Calculated properties

Cl-terminated m-HfO2(-111) (9.2 Cl nm⁻²), reaction Hf* + 4 Cl* + 2 Htfac(g) → Hf vacancy + HfCl2(tfac)2(g) + 2 HCl(g) (tfac = trifluoroacetylacetonate) at a top Hf atom (originally bonded to 4 O and 3 Cl), A = 1.31 nm² per surface cell | ωB97M-V//r2SCAN+rVV10 (remark: r2SCAN+rVV10 missed its lab check on which materials etch; includes the strain of a crowded layer; may include a rearrangement of the surface) | overall reaction energy per atom removed 0.69 eV
(001) surface of CuCl2, reaction Cu* + 2 Cl* + 2 CH3OH(g) → Cu vacancy + Cu(OCH3)2(g) + 2 HCl(g) at a top Cu atom (originally bonded to 4 Cl), A = 1.67 nm² per surface cell | HSE06-D3(BJ)//r2SCAN+rVV10 (remark: r2SCAN+rVV10 missed its lab check on which materials etch; a lower magnetic state may exist; its electronic state is in doubt) | overall reaction energy per atom removed 5.30 eV
CoCl2 (bulk) (R-3m), etch reaction CoCl2(s) + en(g) → CoCl2(en)(g) (en = ethylenediamine) | ωB97M-V//r2SCAN+rVV10 (remark: only r2SCAN+rVV10 has a lab check's verdict) | overall reaction energy per atom removed 0.25 eV
NiCl2(10-14) plus one NiCl2 unit, reaction Ni* + 2 Cl* + CO(g) → NiCl2(CO)(g) at the added Ni atom (originally bonded to 4 Cl), A = 1.44 nm² per surface cell | rev-vdW-DF2//r2SCAN+rVV10 (remark: not checked against measurements; another spin state is close in energy; its electronic state is in doubt) | overall reaction energy per atom removed 0.19 eV
CuCl (bulk) (F-43m), etch reaction CuCl(s) + 2 CNCH3(g) → CuCl(CNCH3)2(g) | rev-vdW-DF2//r2SCAN+rVV10 (remark: only r2SCAN+rVV10 has a lab check's verdict) | overall reaction energy per atom removed -0.89 eV
bulk ZnO (P63mc), etch reaction ZnO(s) + 2 iPrOH(g) → Zn(OiPr)2(g) + H2O(g) | ωB97M-V//r2SCAN+rVV10 (remark: only r2SCAN+rVV10 has a lab check's verdict) | overall reaction energy per atom removed 2.06 eV
fluorinated α-Al2O3(0001), with 15.3 F per nm², reaction Al* + 3 F* + 2 NMe3(g) → Al vacancy + AlF3(NMe3)2(g) at a top Al atom (originally bonded to 3 O and 3 F), 1.37 nm² cell | r2SCAN+rVV10 (remark: not checked against measurements) | overall reaction energy per atom removed 1.64 eV
Co(0001) with a single adatom, reaction Co* + PF3(g) → Co(PF3)(g) at the added Co atom (originally bonded to 3 Co), A = 1.31 nm² per surface cell | r2SCAN+rVV10 (remark: not checked against measurements; another spin state is close in energy) | overall reaction energy per atom removed 2.85 eV
ScF3 (bulk) (Pm-3m), etch reaction ScF3(s) + 2 Hacac(g) → ScF(acac)2(g) + 2 HF(g) | RPBE//r2SCAN+rVV10 (remark: only r2SCAN+rVV10 has a lab check's verdict) | overall reaction energy per atom removed 1.82 eV
FeCl2(10-14), reaction Fe* + 2 Cl* + PMe3(g) → Fe vacancy + FeCl2(PMe3)(g) at a top Fe atom (originally bonded to 5 Cl), 1.50 nm² cell | HSE06-D3(BJ)//r2SCAN+rVV10 (remark: not checked against measurements; includes a rearrangement of the surface; the vacancy's form may be peculiar to r2SCAN+rVV10) | overall reaction energy per atom removed 2.13 eV
fluorinated bixbyite In2O3(111), with 3.4 F per nm², reaction In* + 3 F* + 2 HBr(g) → In vacancy + InFBr2(g) + 2 HF(g) at a top In atom (originally bonded to 3 O and 3 F), 1.78 nm² cell | RPBE//r2SCAN+rVV10 (remark: r2SCAN+rVV10 missed its lab check on which materials etch) | overall reaction energy per atom removed 2.28 eV
ZrF4 (β polymorph), (100) surface, reaction Zr* + 4 F* + HBr(g) → Zr vacancy + ZrF3Br(g) + HF(g) at a top Zr atom (originally bonded to 6 F), A = 1.54 nm² per surface cell | HSE06-D3(BJ)//r2SCAN+rVV10 (remark: r2SCAN+rVV10 missed its lab check on which materials etch) | overall reaction energy per atom removed 3.22 eV
amorphous AlF3, reaction Al* + 3 F* + 2 Al(CH3)3(g) → Al vacancy + 3 AlF(CH3)2(g) at a top Al atom (originally bonded to 5 F), A = 1.39 nm² per surface cell | HSE06-D3(BJ)//r2SCAN+rVV10 (remark: r2SCAN+rVV10 missed its lab check on which materials etch; one site of one small amorphous model) | overall reaction energy per atom removed 3.39 eV
MgF2(110), reaction Mg* + 2 F* + Si(CH3)3(OCH3)(g) → Mg vacancy + MgF(OCH3)(g) + SiF(CH3)3(g) at a top Mg atom (originally bonded to 5 F), 1.58 nm² cell | r2SCAN+rVV10 (remark: this method missed its lab check on which materials etch) | overall reaction energy per atom removed 6.32 eV
(111) surface of SrF2, reaction Sr* + 2 F* + 2 CH4(g) → Sr vacancy + Sr(CH3)2(g) + 2 HF(g) at a top Sr atom (originally bonded to 7 F), A = 1.29 nm² per surface cell | ωB97M-V//r2SCAN+rVV10 (remark: r2SCAN+rVV10 missed its lab check on which materials etch) | overall reaction energy per atom removed 12.38 eV
(110) surface of ZnF2, reaction Zn* + 2 F* + PMe3(g) → Zn vacancy + ZnF2(PMe3)(g) at a top Zn atom (originally bonded to 5 F), A = 1.65 nm² per surface cell | RPBE//r2SCAN+rVV10 (remark: not checked against measurements) | overall reaction energy per atom removed 1.11 eV
β-ZrF4(100), reaction Zr* + 4 F* + 2 Al(CH3)3(g) → Zr vacancy + ZrF2(CH3)2(g) + 2 AlF(CH3)2(g) at a top Zr atom (originally bonded to 6 F), 1.54 nm² cell | rev-vdW-DF2//r2SCAN+rVV10 (remark: r2SCAN+rVV10 missed its lab check on which materials etch) | overall reaction energy per atom removed 3.13 eV
LaF3 (bulk) (P-3c1), etch reaction LaF3(s) + 2 C2H6(g) → LaF(C2H5)2(g) + 2 HF(g) | RPBE//r2SCAN+rVV10 (remark: only r2SCAN+rVV10 has a lab check's verdict) | overall reaction energy per atom removed 8.00 eV
amorphous HfOF2, reaction Hf* + 4 F* + 3 SiCl4(g) → Hf vacancy + HfFCl3(g) + 3 SiFCl3(g) at a top Hf atom (originally bonded to 6 F), A = 1.39 nm² per surface cell | rev-vdW-DF2//r2SCAN+rVV10 (remark: r2SCAN+rVV10 missed its lab check on which materials etch; one site of one small amorphous model) | overall reaction energy per atom removed 1.44 eV
bulk InF3 (R-3c), etch reaction InF3(s) + 2 PMe3(g) → InF3(PMe3)2(g) | HSE06-D3(BJ)//r2SCAN+rVV10 (remark: only r2SCAN+rVV10 has a lab check's verdict) | overall reaction energy per atom removed 0.56 eV
CdF2(111), reaction Cd* + 2 F* + 2 Hhfac(g) → Cd vacancy + Cd(hfac)2(g) + 2 HF(g) at a top Cd atom (originally bonded to 7 F), 1.50 nm² cell | rev-vdW-DF2//r2SCAN+rVV10 (remark: r2SCAN+rVV10 missed its lab check on which materials etch) | overall reaction energy per atom removed 2.92 eV
HfF4 (bulk) (C2/c), etch reaction HfF4(s) + 2 PEt3(g) → HfF4(PEt3)2(g) | ωB97M-V//r2SCAN+rVV10 (remark: only r2SCAN+rVV10 has a lab check's verdict) | overall reaction energy per atom removed 0.87 eV
fluorinated beta-Ga2O3(010), 11.6 F/nm², reaction Ga* + 3 F* + 2 Si(CH3)3(OCH3)(g) → Ga vacancy + GaF(OCH3)2(g) + 2 SiF(CH3)3(g) at a top Ga atom (originally bonded to 3 F and 2 O), A = 1.37 nm² per surface cell | RPBE//r2SCAN+rVV10 (remark: r2SCAN+rVV10 missed its lab check on which materials etch; the surface is metastable, as it has a lower form) | overall reaction energy per atom removed 1.55 eV
(10-14) surface of MnCl2, reaction Mn* + 2 Cl* + pyridine(g) → Mn vacancy + MnCl2(py)(g) (py = pyridine) at a top Mn atom (originally bonded to 5 Cl), A = 1.58 nm² per surface cell | r2SCAN+rVV10 (remark: not checked against measurements) | overall reaction energy per atom removed 1.53 eV